First-principles data

r2SCAN predicts that the recoil ejection of F from the surface of F-substituted Si(100)-(2×1):OH,H (2.5 F/nm² replacing OH, originally one OH and one H per dimer with every OH on the same side of the row) (F coordinated to 1 Si of the surface, topmost atom 0.60 Å higher, F kicked straight out along the normal, lateral cell area 1.18 nm², 0 K) has a length of its F-Si bond to the surface (before the kick) of 1.62 Å and a Bader charge of the kicked F (before the kick) of -0.86 e. LDA predicts that aluminum and tungsten co-doped ZrO₂, monoclinic P21/c polymorph, 6.25% and 3.12% of cation sites respectively (fully relaxed Zr₂₉Al₂WO₆₄ supercell, one special quasi-random structure) (remark: not checked against measurements) has a mean optical permittivity of 5.29. r2SCAN gives an In atom (bonded to 6 O; 3.80 Å from the defect) at an O vacancy (charge +2; the missing O was bonded to 1 In and 2 Ga; nearest metals Ga at 1.7 Å, Ga at 1.9 Å, In at 2.2 Å, In at 3.2 Å and Ga at 3.5 Å) in amorphous In-Ga-O with In:Ga = 1:2 (remark: not checked against measurements; a learned potential made the glass; without the cell's charged background, about 0.2 eV higher per unit of positive charge; with the core hole its sign may differ) an initial-state In 1s binding-energy shift (relative to its element's mean in the defect-free film) of -0.34 eV and an initial-state In 1s binding-energy shift (relative to the same atom without the defect) of 0.17 eV. PBEsol gives anatase TiO2 with 1 Mg for Ti and 2 F for O in 16 formula units (lowest arrangement found, stress-free, space group C2, the ideal anatase cell's axes a ≤ b) (remark: the same calculation in r2SCAN+rVV10 missed its lab check) a soft-mode frequency along a of 246 cm-1, a soft-mode frequency along b of 246 cm-1, a soft-mode frequency along c of 319 cm-1, a soft-mode share of the ionic permittivity along a of 0.15, a soft-mode share of the ionic permittivity along b of 0.15 and a soft-mode share of the ionic permittivity along c of 0.62. r2SCAN+rVV10 gives the reaction Si-O + H2O → Si-OH + H-O of one molecule with one Si-O bond in amorphous phosphosilicate with a 1:8 phosphorus-to-silicon atom ratio (represented by Si₃₂P₄O₇₄) (local geometry of one site selected for a low transition state: Si–O 1.63 Å, Si–O–Si 126°, 4 O nearest neighbours at the attacked Si, 2 Si at the leaving O) (remark: the glass is a bond-switching model) a zero-point correction to the energy of the molecule beside the bond before it reacts (relative to the free gas and the empty glass) of 0.05 eV, a zero-point correction to the transition-state energy (relative to the free gas and the empty glass) of 0.00 eV and a zero-point correction to the reaction energy (from the free gas and the empty glass) of 0.11 eV. r2SCAN with a full core hole gives the mean spectrum of 8 random O atoms in amorphous In-Ga-O with In:Ga = 1:1 (defect-free quenched configuration #1, spectral broadening 1 eV, measured ZnO peak used as the energy calibration standard) (remark: such values missed their lab check; a learned potential made the glass) an onset of the O K-edge absorption (where the cross-section reaches 0.25 Mb) of 531.62 eV, a centroid of the O K-edge absorption (over 528 to 548 eV) of 538.56 eV, a peak energy of the O K-edge absorption (1st of 2 peaks) of 534.5 eV and a peak energy of the O K-edge absorption (2nd of 2 peaks) of 538.3 eV. B2GP-PLYP-D3(BJ)//ωB97X-D3(BJ) gives gaseous PhPO3H2 (name: phenylphosphonic acid) a vertical ionization energy of 9.60 eV. ωB97M-V/C-PCM//B3LYP-D4 gives the aqueous cleavage of the Ge-H bond of Ge(GeH3)(OH)2-H (a cluster model of germanium) by HF (3 further explicit waters, etchant at 1 mol/L, associative path) (remark: this method missed its lab check; in ωB97M-V/SMD it lies below a neighboring minimum, so is no barrier from that side) a Gibbs energy of the first transition state relative to the separated reactants (Ge-F forms and 2 H transfers, 25 °C) of 57.8 kJ/mol. PBEsol gives monoclinic P21/c Hf₀.₅Zr₀.₅O₂ with 18.8% cation-site Y doping and 4.69% of O sites vacant for charge compensation (fully relaxed Hf₁₃Zr₁₃Y₆O₆₁ supercell, one special quasi-random structure) a mean static permittivity (at fixed strain) of 18.5, a lowest principal static permittivity (at fixed strain) of 16.3, a middle principal static permittivity (at fixed strain) of 19.0 and a highest principal static permittivity (at fixed strain) of 20.1. LAK on r2SCAN geometries gives an O atom (neighbours In at 2.15 Å (which has 5 O), In at 2.17 Å (5 O), In at 2.18 Å (5 O), In at 2.19 Å (6 O); 2.79 Å from the defect) at an O vacancy (charge +1; the missing O was bonded to 2 In, 1 Ga and 1 Zn; nearest metals Zn at 2.1 Å, In at 2.2 Å, In at 2.3 Å, Ga at 2.5 Å and In at 3.3 Å) in amorphous In-Ga-Zn-O (In:Ga:Zn = 1:2:1) (remark: a learned potential made the glass; this form is never the stable one in HSE06) a net s spin on the atom (in its PAW sphere) of 0.006 electrons and a net p spin on the atom (in its PAW sphere) of 0.041 electrons. HSE06-D3(BJ)//r2SCAN+rVV10 predicts that the reaction SiHCl* → SiCl* + H* (decomposition of an adsorbed fragment; the group's H moves to a surface Ge atom that is bonded to its site) bridging neighbouring atoms of two dimers in one row (Ge and Ge) on Ge-terminated Si(001)-(2×1), clean apart from the reaction site, with Ge as the top atomic layer (2.36 nm² slab cell) (remark: not checked against measurements; a state with two lone dangling bonds may have a lower, spin-polarized form; the initial surface has a lower form) has a reaction energy of 0.07 eV. r2SCAN predicts that Cu self-diffusion along the Σ5 (001) twist grain boundary in fcc Cu (remark: this method missed its lab check) has a migration barrier of the Cu vacancy (along [310]) of 0.20 eV, a migration barrier of the Cu vacancy (along [-130]) of 0.22 eV, a migration barrier of the Cu self-interstitial (along [310]) of 0.19 eV and a migration barrier of the Cu self-interstitial (along [-130]) of 0.19 eV. r2SCAN+rVV10 gives a surface O atom (bonded to H and 3 In; 0.3 Å below the surface's top heavy atom; one of 3 alike) of In₂O₃(111) (bixbyite, hydroxylated, bridging OH: 3.4 nm⁻²) a bond length O-H of 0.96 Å, a shortest bond length O-In of 2.28 Å and a longest bond length O-In of 2.43 Å. r2SCAN+rVV10 predicts that a rearranged form of fluorinated rutile TiO2(110), with terminal F and bridging F, after adsorbing 7.0 HF per nm² (1.15 nm² cell) (remark: a rebuilt layer, which a real surface needn't reach; from a provisional projection; sensitive to the slab's thickness) has a mean ICOHP of the intact back bonds to F, O before the modification (surface Ti bonded to 1 F of the added atoms) of -3.85 eV and a mean ICOHP of the intact back bonds to F, O after the modification (surface Ti bonded to 1 F of the added atoms) of -4.52 eV. r2SCAN+rVV10 predicts that Mn substituting for Zr in free-standing monolayer 1T-ZrS₂ (remark: not checked against measurements) has a formation energy when neutral (from α-Mn and hcp Zr) of 3.56 eV. transition-state theory on r2SCAN+rVV10 gives the reaction O-H* + Hf(NMe2)4 → O-Hf(NMe2)3* + HNMe2 (Hf(NMe2)4 = tetrakis(dimethylamido)hafnium) at a full inhibitor layer of trimethoxy(propyl)silane (bound by Si(nPr)(OMe)3 + H* → SiC5H13O2* + CH4O; 2.3 per nm²), less one molecule per cell, on hydroxylated m-ZrO₂(1̄11) slab carrying 4.5 bridging OH per nm² (10 Pa gas pressure, 1.33 nm² cell) (remark: not checked against measurements; with estimated vibrations) a log10 of the net rate per site in s⁻¹, ignoring competing reactions (150 °C) of 4.1, a log10 of the net rate per site in s⁻¹, ignoring competing reactions (250 °C) of 4.1 and a log10 of the net rate per site in s⁻¹, ignoring competing reactions (350 °C) of 4.0.